First-principles data

Within r²SCAN on HSE06 geometries, a substitutional F atom in cubic diamond (carbon) (charge -1, spin 1, about C3v symmetry, nucleus: C with 3 C at 1.46 to 1.48 Å, with the most spin, mean of 3 alike) (remark: in a test radical the isotropic part was over 25% off the all-electron value) is found to have an isotropic ¹³C hyperfine coupling constant of 91.5 MHz and a b(¹³C) (where A∥ = a + 2b) of 30.9 MHz.
Within LC-ωPBE-D3(BJ)/SMD//B3LYP-D4, the cleavage of the silicon–chlorine bond by aqueous F⁻ on a halogen-etched silicon surface modeled as a SiH(SiH3)2–Cl cluster (microsolvated by 3 extra waters, 1 mol/L etchant, associative route) (remark: this method missed its lab check; no saddle was found, so a constrained structure stands in for it; in ωB97M-V/SMD it lies below a neighboring minimum, so is no barrier from that side) is found to have a Gibbs free energy change at 25 °C from the separated reactants to transition state 1 (Si-F bond-forming step) of 31.5 kJ/mol.
Within B2GP-PLYP-D3(BJ)//ωB97X-D3(BJ), the gas-phase dissociative electron attachment e⁻ + Ir(acac)3 → Ir(acac)2⁻ + acac (acac: acetylacetonato) (remark: not checked against measurements) is found to have a minimum energy thermochemically required for the reaction at 0 K of 2.17 eV.
Within RPBE//rev-vdW-DF2, the reaction Sc(Me-amd)Cp2* → Sc(CH3NC(CH3)NCH2)Cp2* + H* on Al/Sc-terminated Al3Sc(111) (Me-amd: N,N'-dimethylacetamidinate) (remark: the reactant is unbound in this method, so this means little) is found to have an activation energy from the adsorbed reactant of 1.27 eV.
Within r²SCAN+rVV10, Gd-doped tetragonal (P42/nmc) ZrO2 with Gd on 6.25% of cation sites and compensating vacancies on 1.56% of O sites (epitaxially strained to the (111) plane of the polar phase at +1% biaxial strain, in its own lowest-energy orientation, single Zr30Gd2O63 SQS) is found to have a mass density of 6.149 g/cm3 and an ω_eff of the polar phonons of 199 cm-1.
Within HSE06 + transition-state theory with a kT/h prefactor, a regular indium–oxygen bond near the interface of amorphous SiO2 deposited on amorphous InGaZnO4 (model 2) (0.4 Å into the amorphous SiO2 from interface 1, total charge 0, reaction: In-O + HF → In-F + H-O) (remark: one path at one site in one model; the bonds that change differ from those named; not checked against measurements) is found to have a decadic logarithm of the forward rate constant in 1/s, corrected for zero-point energy, at 125 °C of -4.9 and a decadic logarithm of the forward rate constant in 1/s, corrected for zero-point energy, at 400 °C of 2.6.
A Ga atom (bonded to 4 O at 1.82 to 1.92 Å) in InGaZnO4 in a low-density amorphous state at 5.24 g/cm³ (pristine structure from quench run 7) was studied in HSE06 on r²SCAN geometries (remark: such values missed their lab check; a learned potential made the glass), where its ⁷¹Ga quadrupole coupling constant (C_Q) equals 15.4 MHz.
a Si dangling bond (backed by two Ge and one Si) with P in place of the Si near the interface of HfO2/SiO2 on Si0.75Ge0.25(001) strained to Si (0.6 Å into Si0.75Ge0.25 from interface 4, bottom Si0.75Ge0.25 (001) face / SiO2) was studied in HISS (remark: one site in one model; not checked against measurements), where its passivation reaction energy (negative if exothermic) exchanging atoms with black P and Si (Fermi level at mid-gap of Si0.75Ge0.25) equals -1.48 eV.
Al(C2H5)2Cp adsorbed on Al-terminated θ-CuAl2(001) was studied in detailed balance with unit sticking on rev-vdW-DF2 (remark: this method missed its lab check on binding energies), where its log10(k_des/s⁻¹) at 200 °C equals 8.0, its log10(k_des/s⁻¹) at 300 °C equals 10.1 and its log10(k_des/s⁻¹) at 400 °C equals 11.6.
Within r2SCAN, an ordered alloy with Ga on 1 of 8 In sites in InP (space group F-43m) (neutral In7GaP8 cell of symmetry F-43m, in shear on (111) along [11-2], other stresses relaxed) is found to have a ΔV/V0 at shear strain γ = 21% of -1.4 %, a ΔV/V0 at shear strain γ = 24.5% of -1.9 %, a ΔV/V0 at shear strain γ = 28% of -2.5 %, a ΔV/V0 at shear strain γ = 31.5% of -3.3 %, a ΔV/V0 at shear strain γ = 35% of -4.1 % and a ΔV/V0 at shear strain γ = 38.5% of -5.0 %.
the Σ67 (972)[-111] symmetric tilt grain boundary in bcc Mo was studied in PBEsol (remark: not checked against measurements), where its work of separation into two free surfaces equals 4.63 J/m².
Within ωB97M-V//ωB97X-D3(BJ), the gas-phase ion-pair formation e⁻ + SnMe2(NH2)2 → SnMe2(NH2)⁺ + NH2⁻ + e⁻ (remark: not checked against measurements) is found to have a minimum energy thermochemically required for the reaction at 0 K of 8.74 eV.